DFT results

PET-OMAD-S (machine-learned potential) run on Au₂BaIn₂ (space group I4/mmm, tetragonal) finished: incompressibility = 60 GPa
GGA-PBEsol run on ScSb2O4Cl (space group P4/mmm) finished: incompressibility = 93 GPa
GGA-PBEsol run on H₂HfTe (space group Pmn2₁, orthorhombic) finished: incompressibility = 95 GPa
GGA-PBEsol run on Mg₃O₈Si₂Zn (space group R3̄m, rhombohedral) finished: incompressibility = 187 GPa